Hf₃ZnN (Cmcm), carbon atom occupying a nitrogen lattice site (CN), 1 of 6 replaced by DFT (PBE) -> density of states within about 0.4 eV of the Fermi energy 0.597 states/eV per atom
GeSi₂C₂Sn (I4̄m2) by DFT (PBEsol) -> density of states within about 0.4 eV of the Fermi energy 0.177 states/eV per atom
NiRuSi₄ (P4/mmm) by optB88-vdW (remark: doubtful) -> density of states within about 0.4 eV of the Fermi energy 0.363 states/eV per atom
Zr2N (P42/mnm), O substituting for N, 12.5% O by DFT (r2SCAN) -> density of states within about 0.4 eV of the Fermi energy 0.453 states/eV per atom
CrTiN₂ (R3̄m), tantalum atom occupying a titanium lattice site (TaTi), 1 of 7 replaced by WC -> density of states within about 0.4 eV of the Fermi energy 0.375 states/eV per atom, electron spin polarization in an energy window around E_F -22.31 %, total magnetization of the cell 13.94 Bohr magnetons, largest single-site spin moment (m_max) 2.317 Bohr magnetons
Hf2TiC3 (I4/mmm), N substituting for C (next to 5 Hf and 1 Ti), 1 in 15 by DFT (PBEsol) -> density of states within about 0.4 eV of the Fermi energy 0.166 states/eV per atom
ordered Sn₀.₂₅Ge₀.₆₂₅Si₀.₁₂₅ (R3m), neutral germanium-on-tin antisite defect (GeSn) (next to 1 Ge and 3 Sn), calculated in a cell of 32 atoms by DFT (LDA) -> density of states within about 0.4 eV of the Fermi energy 0.127 states/eV per atom
L12 Cu₃Au (Pm3̄m) by DFT (PBE) -> density of states within about 0.4 eV of the Fermi energy 0.306 states/eV per atom
diplatinum silicide (Pt₂Si) (Fmmm), neutral silicon vacancy defect (VSi), 24-atom supercell at +1.2% (110) epitaxial strain by DFT (PBEsol) -> density of states within about 0.4 eV of the Fermi energy 0.315 states/eV per atom
4H-silver (P6₃/mmc) by DFT (LDA) (remark: doubtful) -> density of states within about 0.4 eV of the Fermi energy 0.279 states/eV per atom
HfZr₂NbN₄ (P6̄m2), carbon atom occupying a nitrogen lattice site (CN) (next to 3 Nb and 3 Zr), 1 of 16 replaced by DFT (PBE) -> density of states within about 0.4 eV of the Fermi energy 0.305 states/eV per atom
ordered Hf₁.₅Zr₁.₅O (P321) by DFT (PBEsol) -> density of states within about 0.4 eV of the Fermi energy 0.613 states/eV per atom